Simulation summary

Formula; Symmetry; Case; Method; Result
MnFeGe; Pmmn; at 8 GPa; DFT (PBEsol); calculated band gap 0.00 eV
monoclinic Y5Ge2O12; C2/m; -; AM05; density of states within about 0.4 eV of the Fermi level 0.630 states/eV per atom
hexagonal CdAg3; P63/mmc; biaxially strained by -0.75% in the (0001) plane; r2SCAN meta-GGA; strain normal to the (0001) plane 1.027 %
rhombohedral C3I3Sb3; R-3c; pressure: 3 GPa; HSE06+D3; "lattice constant a 9.510 Å; lattice constant c 19.54 Å; density 5.090 g/cm³; mean distance to the nearest neighbour 2.055 Å; mean distance from the Sb site to its 2 nearest neighbours 2.034 Å"